Computed values

orthorhombic Pd14ZnAs in #38, neutral Pd monovacancy (site 5 of 7), simulation box of 32 atoms / r2SCAN / mean outward NN displacement Δr around the defect: -0.046 Å / maximum change in position of a host atom: 0.212 Å
tetragonal Ti2FeCoSb2 in #115, neutral Co-on-Fe antisite, simulation box of 24 atoms / r2SCAN / mean outward NN displacement Δr around the defect: -0.017 Å / maximum change in position of a host atom: 0.024 Å
monoclinic LaRhSb2 in #12, neutral La monovacancy, simulation box of 32 atoms / r2SCAN / mean outward NN displacement Δr around the defect: -0.045 Å / maximum change in position of a host atom: 0.104 Å
orthorhombic Sc6Ru5Co in #71, neutral Sc monovacancy (next to 2 Co and 6 Ru), simulation box of 24 atoms / r2SCAN / mean outward NN displacement Δr around the defect: -0.050 Å / maximum change in position of a host atom: 0.085 Å
InGa3Al2As6 in Pm, neutral Ga vacancy (site 2 of 3), 48-atom cell / r2SCAN / mean outward NN displacement Δr around the defect: -0.140 Å / maximum change in position of a host atom: 0.223 Å
tetragonal HfZr2Pd in #123, neutral Hf monovacancy, simulation box of 32 atoms / r2SCAN / mean outward NN displacement Δr around the defect: -0.050 Å / maximum change in position of a host atom: 0.214 Å
Ir4NiCuGa2 in P4/mmm, neutral Ni-on-Ga antisite (site 2 of 2), 32-atom cell / PBEsol / mean outward NN displacement Δr around the defect: -0.030 Å / maximum change in position of a host atom: 0.030 Å
orthorhombic Co3Ni5 in #25, neutral Co-on-Ni antisite (site 4 of 5), simulation box of 32 atoms / r2SCAN / mean outward NN displacement Δr around the defect: -0.003 Å / maximum change in position of a host atom: 0.018 Å
monoclinic Mg2Pb5S5Se2 in #8, neutral Se-on-S antisite (site 4 of 5), simulation box of 42 atoms / HSE06 / mean outward NN displacement Δr around the defect: 0.058 Å / maximum change in position of a host atom: 0.059 Å
triclinic InGa5P3Sb3 in #1, neutral In-on-Sb antisite (site 3 of 3), simulation box of 24 atoms / r2SCAN / mean outward NN displacement Δr around the defect: -0.009 Å / maximum change in position of a host atom: 0.105 Å
Mg3Y3Au2Al in P-62m, neutral Mg vacancy, 27-atom cell / r2SCAN / mean outward NN displacement Δr around the defect: -0.245 Å / maximum change in position of a host atom: 2.600 Å
LaRu2In2B in P4/mmm, neutral La vacancy, 24-atom cell / r2SCAN / mean outward NN displacement Δr around the defect: -0.016 Å / maximum change in position of a host atom: 0.297 Å
triclinic TeBr4 in #2, neutral Te monovacancy, simulation box of 30 atoms / rVV10 / mean outward NN displacement Δr around the defect: -0.130 Å / maximum change in position of a host atom: 2.327 Å
orthorhombic Hf4Al3 in #65, neutral Hf monovacancy (15-fold site), simulation box of 28 atoms / r2SCAN / mean outward NN displacement Δr around the defect: 0.025 Å / maximum change in position of a host atom: 0.075 Å
In3P2As in C2, neutral P-on-In antisite (site 1 of 3), 36-atom cell / r2SCAN / mean outward NN displacement Δr around the defect: -0.110 Å / maximum change in position of a host atom: 0.232 Å
rhombohedral Y8CGe3Te4 in #166, neutral Te monovacancy (site 2 of 2), simulation box of 32 atoms / r2SCAN / mean outward NN displacement Δr around the defect: 0.018 Å / maximum change in position of a host atom: 0.038 Å
Al2S2Se in I41md, neutral Se-on-S antisite, 40-atom cell / HSE06 / mean outward NN displacement Δr around the defect: 0.031 Å / maximum change in position of a host atom: 0.049 Å
tetragonal SrMg4La5 in #123, neutral Mg monovacancy (site 1 of 2), simulation box of 40 atoms / r2SCAN / mean outward NN displacement Δr around the defect: -0.145 Å / maximum change in position of a host atom: 0.208 Å
monoclinic In7GaAs7Sb in #8, neutral In monovacancy (site 4 of 5), simulation box of 32 atoms / r2SCAN / mean outward NN displacement Δr around the defect: -0.322 Å / maximum change in position of a host atom: 0.466 Å
monoclinic GeSi5 in #13, neutral Ge-on-Si antisite (site 1 of 3), simulation box of 48 atoms / r2SCAN / mean outward NN displacement Δr around the defect: 0.039 Å / maximum change in position of a host atom: 0.042 Å
monoclinic NbW4S8Se2 in #8, neutral W monovacancy (next to 4 S and 2 Se), simulation box of 30 atoms / r2SCAN+rVV10 / mean outward NN displacement Δr around the defect: 0.059 Å / maximum change in position of a host atom: 0.362 Å
rhombohedral Mg5Ta3N8 in #166, neutral Mg-on-Ta antisite, simulation box of 32 atoms / r2SCAN / mean outward NN displacement Δr around the defect: 0.066 Å / maximum change in position of a host atom: 0.143 Å
tetragonal HfGaAl2 in #139, neutral Hf-on-Al antisite, simulation box of 36 atoms / r2SCAN / mean outward NN displacement Δr around the defect: 0.042 Å / maximum change in position of a host atom: 0.096 Å
orthorhombic WCl2Br2 in #71, neutral Br monovacancy (site 1 of 2), simulation box of 30 atoms / r2SCAN+rVV10 / mean outward NN displacement Δr around the defect: -0.004 Å / maximum change in position of a host atom: 0.189 Å